| crystal | system | theory | remark | minimum approach distance at an energy of 1 eV [Å] | minimum approach distance at an energy of 3 eV [Å] | minimum approach distance at an energy of 10 eV [Å] | minimum approach distance at an energy of 30 eV [Å] | minimum approach distance at an energy of 100 eV [Å] | minimum approach distance at an energy of 300 eV [Å] |
|---|---|---|---|---|---|---|---|---|---|
| an isolated pair of neutral Sb and Lu atoms | lowest electronic state found, head-on collision, by centre-of-mass energy | scalar-relativistic PBE0 | not checked against measurements | 2.085 | 1.988 | 1.789 | 1.538 | 1.244 | 0.980 |